Formula	Space group	Theory	Remark	Pugh's ratio B/G	Longitudinal speed of sound [km s⁻¹]	Transverse acoustic velocity [km s⁻¹]	Average sound velocity [km s⁻¹]	Debye temperature [K]	Minimum lattice thermal conductivity κ_min [W m⁻¹ K⁻¹]
intermetallic VMnRu2	P4/mmm, #123	r2SCAN	metallic, and in good metals electrons carry most of the heat	2.19	6.15	3.28	3.66	457	1.2
GeAsS	Pnna, #52	r²SCAN+rVV10	-	1.58	3.58	2.10	2.32	239	0.52
intermetallic Ba2InBi4	I4/mmm, #139	r²SCAN+rVV10	metallic, and in good metals electrons carry most of the heat	1.70	2.91	1.67	1.85	167	0.32
MnAgZn6	P4/mmm	r2SCAN	metallic, and in good metals electrons carry most of the heat	2.94	4.22	2.04	2.30	281	0.78
ScHf2Ru4Al	R-3m	r2SCAN	metallic, and in good metals electrons carry most of the heat	2.29	5.31	2.79	3.12	370	0.96
intermetallic Sc5NiZn4	P4/mmm, #123	r2SCAN	metallic, and in good metals electrons carry most of the heat	1.82	5.48	3.09	3.44	391	0.95
Mg3Zn2	P42/mnm	r2SCAN	metallic, and in good metals electrons carry most of the heat	1.98	5.00	2.75	3.07	344	0.83
intermetallic Y2CuGa2	C2/m, #12	r2SCAN	metallic, and in good metals electrons carry most of the heat	1.57	4.93	2.89	3.21	347	0.79
ScAl2Ge2	P-3m1	r2SCAN	metallic, and in good metals electrons carry most of the heat	2.10	5.61	3.02	3.38	376	0.91
zinc germanide (Zn2Ge)	Fm-3m, #225	r2SCAN	metallic, and in good metals electrons carry most of the heat	3.16	4.07	1.92	2.16	247	0.65
intermetallic ScCo2Ga3	Cmcm, #63	r2SCAN	metallic, and in good metals electrons carry most of the heat	2.14	5.14	2.76	3.08	375	0.99
calcium rhodium platinum phosphide (Ca2RhPtP2)	Pmc21, #26	r2SCAN	metallic, and in good metals electrons carry most of the heat	2.32	5.02	2.62	2.93	325	0.79
Chevrel-phase CuMo3S4	P-1, #2	r2SCAN	metallic, and in good metals electrons carry most of the heat	2.26	5.00	2.64	2.95	341	0.86
strontium platinum oxide (SrPt2O4)	P-1, #2	r2SCAN	metallic, and in good metals electrons carry most of the heat	2.24	4.58	2.42	2.70	340	0.93
matlockite-type calcium hydride chloride	-	r2SCAN	-	1.62	5.66	3.29	3.65	426	1.0
strontium iridium oxide (Sr5Ir3O12)	P-62m, #189	r2SCAN	metallic, and in good metals electrons carry most of the heat	2.00	5.34	2.92	3.26	404	1.1